Computed values

- O-precovered Mo(110) (θ = 0.5 ML, threefold hollows, 2×1 structure), reaction Ru(dmbd)(CO)3 → Ru(dmbd)(CO)2* + CO* (Ru(dmbd)(CO)3 = tricarbonyl(2,3-dimethylbutadiene)ruthenium), 1.12 nm² cell: rev-vdW-DF2//r2SCAN+rVV10 (remark: r2SCAN+rVV10 missed its lab check on barriers) apparent barrier (transition state vs. separated reactants) -1.76 eV
- Si(111):H with one H per top Si, etch step (*Si)GeCl3 + Cl(g) → *Si• + GeCl4(g) (Cl• breaking the last Ge-Si back bond, from the Ge side), 1.15 nm² cell: HSE06-D3(BJ)//r2SCAN+rVV10 with a CCSD(T) cluster correction (remark: this method missed its lab check on barriers; semilocal DFT tends to lower or remove radicals' barriers; the saddle covers only a later part of the step; without the halogen atom's spin-orbit coupling) energy of the transition state relative to the isolated reactants -0.18 eV
- clean (0001) surface of ruthenium, reaction Ru(C6H6)(chd) → C12H13Ru* + H* (by C-H scission; Ru(C6H6)(chd) = (benzene)(1,3-cyclohexadiene)ruthenium) at a full inhibitor layer of bis(dimethylamino)dimethylsilane (bound by SiMe2(NMe2)2 → SiC6H17N2* + ½ H2; 1.9 per nm²), less one molecule per cell,, 1.57 nm² cell: optB88-vdW//r2SCAN+rVV10 (remark: not checked against measurements; a higher saddle may lie on the way) apparent barrier (transition state vs. separated reactants) -1.40 eV, ΔE‡ (from the adsorbed state) 0.28 eV, ΔE‡ shift of the TS level by the inhibitor (inhibited − uninhibited, best site on each) 1.05 eV
- α-quartz SiO2(0001) with 9.7 geminal silanols per nm², etch step (*O)SiF3 + HCl(g) + H2O(g) → *OH + H2O(g) + SiClF3(g) (HCl breaking the last Si-O back bond, with H2O as the proton's relay; once the site has reacted with 1 HF), 1.44 nm² cell: HSE06-D3(BJ)//r2SCAN+rVV10 with a ωB97M-V cluster correction (remark: r2SCAN+rVV10 missed its lab check on barriers) E(TS) − E(separated reactants) 0.43 eV, reverse activation energy relative to the adsorbed products 0.96 eV
- amorphous Al2O3 surface bearing 7.2 OH groups per nm², reaction O-H* + MoO2Br2 → O-MoO2Br* + HBr at a full inhibitor layer of aniline (bound by aniline + OH* → C6H6N* + H2O; 4.5 per nm²), 1.11 nm² cell: rev-vdW-DF2//r2SCAN+rVV10 (remark: not checked against measurements; one patch of a glass that a learned potential made; the slab has a lower form; the top may be a constrained point on the way into the layer) apparent barrier (transition state vs. separated reactants) 1.50 eV, ΔE‡ shift of the TS level by the inhibitor (inhibited − uninhibited, best site on each) 2.26 eV
- clean (111) surface of iridium, reaction MoOCl4 → MoOCl3* + Cl*, 1.02 nm² cell: rev-vdW-DF2//r2SCAN+rVV10 (remark: r2SCAN+rVV10 missed its lab check on barriers; other bonds change too) apparent barrier (transition state vs. separated reactants) -2.60 eV
- bare Cu(111), reaction Ru(EtCp)2 → C14H17Ru* + H* (by C-H scission; Ru(EtCp)2 = bis(ethylcyclopentadienyl)ruthenium) at a full inhibitor layer of hexanethiol (bound by HexSH → C6H13S* + ½ H2; 6.1 per nm²), less one molecule per cell,, 1.48 nm² cell: optB88-vdW//r2SCAN+rVV10 (remark: not checked against measurements; a higher saddle may lie on the way; an unconfirmed saddle; the inhibitors move aside, over an unknown barrier) apparent barrier (transition state vs. separated reactants) 2.30 eV, ΔE‡ (from the adsorbed state) 3.16 eV, ΔE‡ shift of the TS level by the inhibitor (inhibited − uninhibited, best site on each) 2.13 eV
- clean (0001) surface of cobalt, reaction [C2H3O2]* + Ru(EtCp)2 → EtCp* + [C2H3O2]Ru(EtCp)* (Ru(EtCp)2 = bis(ethylcyclopentadienyl)ruthenium) at a full inhibitor layer of acetic acid (bound by AcOH → C2H3O2* + ½ H2; 6.8 per nm²), 1.47 nm² cell: optB88-vdW//r2SCAN+rVV10 (remark: not checked against measurements; a surface atom is drawn up, over an unknown barrier; from a constrained structure, not a true saddle) apparent barrier (transition state vs. separated reactants) 5.34 eV, ΔE‡ (from the adsorbed state) 6.14 eV
- clean TiN(100), reaction MoO2Cl2 → MoO2Cl* + Cl* at a full inhibitor layer of hexafluoroacetylacetone (enol) (bound by Hhfac → C5HO2F6* + ½ H2; 2.8 per nm²), 1.78 nm² cell: r2SCAN+rVV10 (remark: not checked against measurements; an unconfirmed saddle) apparent barrier (transition state vs. separated reactants) 0.19 eV, ΔE‡ shift of the TS level by the inhibitor (inhibited − uninhibited, best site on each) 4.14 eV
- amorphous SiOₓ with x = 1.75 (modelled as Si40O70), reaction Si-Si + HF → Si-F + H-Si of one molecule with one Si-Si bond, at one 2.35 Å bond picked for a low product, with the attacked Si bonded to 3 O and 1 Si, and the leaving Si to 3 O and 1 Si at angles of 106°, 111° and 113° to the bond: r2SCAN on r2SCAN+rVV10 geometries (remark: barely checked against measurements; the glass is a bond-switching model; other bonds change too; probably about 0.2 eV too low, to judge by coupled cluster on molecules) transition state energy E_TS (referenced to the free gas and pristine glass) 1.31 eV, activation energy relative to the molecule's lowest-energy state next to the bond 1.66 eV
- LaAlO3 in non-crystalline form, reaction La-O + NH3 → La-NH2 + H-O of one molecule with one La-O bond, at one 2.28 Å bond picked for a low transition state, with the attacked La bonded to 6 O, and the leaving O to 3 La at angles of 103° and 114° to the bond: r2SCAN+rVV10 (remark: barely checked against measurements; a learned potential made the glass; other bonds change too; probably about 0.2 eV too low, to judge by coupled cluster on molecules; the search is unsure in glasses with a metal; the attacked bond doesn't fully break) transition state energy E_TS (referenced to the free gas and pristine glass) -0.37 eV, activation energy relative to the molecule's lowest-energy state next to the bond 0.54 eV
- borophosphosilicate glass with three B and two P to 14 Si (modelled as Si28B6P4O75), reaction Si-O + HF → Si-F + H-O of one molecule with one Si-O bond, at one 1.61 Å bond picked as typical, with the attacked Si bonded to 4 O, and the leaving O to 2 Si at an angle of 150° to the bond: r2SCAN on r2SCAN+rVV10 geometries (remark: barely checked against measurements; the glass is a bond-switching model; probably about 0.2 eV too low, to judge by coupled cluster on molecules) transition state energy E_TS (referenced to the free gas and pristine glass) 1.13 eV, activation energy relative to the molecule's lowest-energy state next to the bond 1.44 eV
- amorphous TiO2 with 4.1 OH per nm², reaction [C5H7O2]* + HfCl4 → Cl* + [C5H7O2]HfCl3* at a full inhibitor layer of acetylacetone (enol) (bound by Hacac + OH* → C5H7O2* + H2O; 2.0 per nm²), less one molecule per cell,, 1.46 nm² cell: r2SCAN+rVV10 (remark: not checked against measurements; from a constrained structure, not a true saddle; one patch of a glass that a learned potential made) apparent barrier (transition state vs. separated reactants) -1.08 eV, ΔE‡ (from the adsorbed state) 0.61 eV
- amorphous WO3 with 4.1 OH/nm² (model of the native oxide on W), reaction [C5H13O2Si]* + Ru(tmm)(CO)3 → [C5H13O2Si]Ru(tmm)(CO)2* + CO (Ru(tmm)(CO)3 = tricarbonyl(trimethylenemethane)ruthenium) at a full inhibitor layer of trimethoxy(propyl)silane (bound by Si(nPr)(OMe)3 + H* → SiC5H13O2* + CH4O; 2.0 per nm²), 1.46 nm² cell: r2SCAN+rVV10 (remark: not checked against measurements; an unconfirmed saddle; one patch of a glass that a learned potential made) apparent barrier (transition state vs. separated reactants) 1.39 eV, ΔE‡ (from the adsorbed state) 1.94 eV
- a-Si3N4 slab terminated by NH2 (4.3 nm⁻²) and NH (4.3 nm⁻²), reaction [C2F3O2]* + Mo(CO)6 → [C2F3O2]Mo(CO)5* + CO at a full inhibitor layer of CF3COOH (bound by CF3COOH + NH2* → C2O2F3* + NH3; 3.4 per nm²), 1.16 nm² cell: r2SCAN+rVV10 (remark: not checked against measurements; its edge-sharing tetrahedra may be unusually reactive; one patch of a glass that a learned potential made; the slab has a lower form) apparent barrier (transition state vs. separated reactants) 0.81 eV, ΔE‡ (from the adsorbed state) 1.51 eV, reaction energy to the adsorbed products, relative to the separated reactants 0.58 eV, energy of the separated products relative to the separated reactants 0.59 eV
- clean (111) surface of platinum, reaction Mo(CO)6 → Mo(CO)5* + CO*, 1.07 nm² cell: r2SCAN+rVV10 (remark: this method missed its lab check on barriers; its electronic state is in doubt) apparent barrier (transition state vs. separated reactants) -2.89 eV
- clean (110) surface of tungsten, reaction [C5H4N]* + HfCp(NMe2)3 → NMe2* + [C5H4N]Hf(C5H5)(NMe2)2* (HfCp(NMe2)3 = (cyclopentadienyl)tris(dimethylamido)hafnium) at a full inhibitor layer of pyridine (bound by pyridine → C5H4N* + ½ H2; 4.7 per nm²), less one molecule per cell,, 1.48 nm² cell: optB88-vdW//r2SCAN+rVV10 (remark: not checked against measurements; a structure isn't fully relaxed; from a constrained structure, not a true saddle) apparent barrier (transition state vs. separated reactants) 2.15 eV, ΔE‡ (from the adsorbed state) 3.28 eV
- amorphous InGaZnO4 with 6.9 OH per nm², reaction O-H* + Hf(NMe2)4 → O-Hf(NMe2)3* + HNMe2 (Hf(NMe2)4 = tetrakis(dimethylamido)hafnium) at a full inhibitor layer of aniline (bound by aniline + OH* → C6H6N* + H2O; 4.3 per nm²), 1.16 nm² cell: rev-vdW-DF2//r2SCAN+rVV10 (remark: not checked against measurements; a higher saddle may lie on the way; may be too low, as electrons probably enter the slab's coarsely sampled conduction band; one patch of a glass that a learned potential made; the slab has a lower form) apparent barrier (transition state vs. separated reactants) 3.09 eV, ΔE‡ (from the adsorbed state) 3.78 eV, ΔE‡ shift of the TS level by the inhibitor (inhibited − uninhibited, best site on each) 4.72 eV
- hydroxylated monoclinic ZrO2(-111), with 4.5 bridging OH per nm², reaction O-H* + MoO2Cl2 → O-MoO2Cl* + HCl, 1.33 nm² cell: HSE06-D3(BJ)//r2SCAN+rVV10 (remark: r2SCAN+rVV10 missed its lab check on barriers; a higher saddle may lie on the way; the saddle covers only part of the step) apparent barrier (transition state vs. separated reactants) -2.33 eV
- w-CoO(0001) with a bridging OH density of 5.7 × 10¹⁴ cm⁻² (Co native oxide model), reaction C6H6N* + H2O → aniline + OH* at a full inhibitor layer of aniline (bound by aniline + OH* → C6H6N* + H2O; 3.6 per nm²), 1.40 nm² cell: HSE06-D3(BJ)//r2SCAN+rVV10 (remark: r2SCAN+rVV10 missed its lab check on layers' densities and losses) apparent barrier (transition state vs. separated reactants) -0.53 eV, reaction energy to the adsorbed products, relative to the separated reactants -0.55 eV, energy of the separated products relative to the separated reactants 0.41 eV, overall energy change from isolated reactants to isolated products (with annealing of the surface) -0.04 eV, gaseous product desorption energy 0.96 eV
- bare (-111) surface of monoclinic HfO2, reaction HfCp(NMe2)3 → Hf(C5H5)(NMe2)2* + NMe2* (dissociative adsorption), 1.31 nm² cell: RPBE//r2SCAN+rVV10 (remark: r2SCAN+rVV10 missed its lab check on barriers; a higher saddle may lie on the way; the saddle covers only a later part of the step; the saddle may be that of another motion) apparent activation energy (TS relative to the separated reactants) 1.15 eV, reverse activation barrier E_a(rev) 0.28 eV
- amorphous carbon hydrogenated to 36 at.% H (model composition C96H54), reaction C=C + HF → C(F)-CH of one molecule with one C=C bond, at one 1.32 Å bond picked as typical, with the attacked C bonded to 3 C, and the double bond's other C to 3 C at angles of 116° and 126° to the bond: rev-vdW-DF2 on r2SCAN+rVV10 geometries (remark: barely checked against measurements; the glass is a bond-switching model; probably about 0.2 eV too low, to judge by coupled cluster on molecules) transition state energy E_TS (referenced to the free gas and pristine glass) 1.73 eV, activation energy relative to the molecule's lowest-energy state next to the bond 2.22 eV
- amorphous SiO2 containing one OH for every six silicon atoms (simulated as Si36O75H6), reaction Si-O + HF → Si-F + H-O of one molecule with one Si-O bond, at one 1.62 Å bond picked as typical, with the attacked Si bonded to 4 O, and the leaving O to 2 Si at an angle of 142° to the bond: PBE0-D3(BJ) on r2SCAN+rVV10 geometries (remark: barely checked against measurements; the glass is a bond-switching model; probably about 0.2 eV too low, to judge by coupled cluster on molecules) transition state energy E_TS (referenced to the free gas and pristine glass) 0.94 eV, activation energy relative to the molecule's lowest-energy state next to the bond 1.44 eV
- organosilica glass (SiCOH) with Si:CH3 = 3:2 (model composition Si27C18O45H54), reaction Si-CH3 + HF → Si-F + CH4 of one molecule with one Si-CH3 bond, at one 1.83 Å bond picked as typical, with the attacked Si bonded to 3 O and 1 C, and the leaving C to 3 H and 1 Si at angles of 108°, 111° and 113° to the bond: r2SCAN+rVV10 (remark: barely checked against measurements; the glass is a bond-switching model; probably about 0.2 eV too low, to judge by coupled cluster on molecules) transition state energy E_TS (referenced to the free gas and pristine glass) 1.40 eV, activation energy relative to the molecule's lowest-energy state next to the bond 1.82 eV